{"compound": "the reaction 7/3 Al(C2H5)3(g) + RuCl4(g) → RuAl(s) + 4/3 AlCl3(g) + 7 C2H4(g) + 7/2 H2(g)", "method": "CCSD(T) with measured sublimation enthalpies and rev-vdW-DF2's formation energy of the solid", "reaction enthalpy at 298 K [eV]": -3.07}